* wurtzite AlN [P63mc], Sc on Al's site next to Y on Al's site, in its lowest form at each charge: hybrid DFT (HSE06) (remark: its two charges lie on unlike sites or axes; not checked against measurements) acceptor level (−/0) above E$_{v}$ 5.34 eV, rate of change with pressure of E$_{T}$ − E$_{V}$ for the (0/-1) level 18 meV/GPa, shift per unit pressure of the (0/-1) trap depth measured from the conduction band edge, E$_{C}$ − E$_{T}$ 26 meV/GPa